Calculated properties

rev-vdW-DF2 run on otherwise H-passivated Si(001)-(2×1) surface, band of the Si-H stretch of SiH bonded to three Si (2 modes per cell) at the reacting site after the step Cl* + H* → HCl(g) (with one atom from each of two neighbouring top atoms that aren't dimerised (SiH-Cl and SiH-H); each site atom also has an outer H), 2.4 nm² surface cell (remark: the product may have lower forms) finished: mean bond distance of the stretching bonds = 1.505 angstrom
rev-vdW-DF2 run on amorphous SiO2 with a surface OH density of 4.1 nm⁻², band of the O-H stretch of hydrogen-bonded OH bonded to Si (the higher in wavenumber of 2 such; one mode per cell) at the reacting site before the step O-H* + SiMe3(NMe2) → O-SiMe2(NMe2)* + CH4, 1.5 nm² surface cell (remark: one small patch, and a learned potential made the glass) finished: mean bond distance of the stretching bonds = 0.985 angstrom